First-principles data

We ran PBEsol on Ga3InAs2Sb2 (R3m) (biaxially strained by -3% in the (11-20) plane) and found that its energy relative to the unstrained structure is 17.63 meV atom⁻¹ and its avg. in-plane stress (+ = tension) is -3.445 GPa.
When La2MgGeO6 (R-3) (+1% uniaxial strain parallel to [11-20]) is calculated with r²SCAN (remark: doubtful: the cells may differ in a second way, such as a distortion that only some of them made, so their differences needn't come from the stated change), the energy relative to the unstrained structure is 0.815 meV atom⁻¹.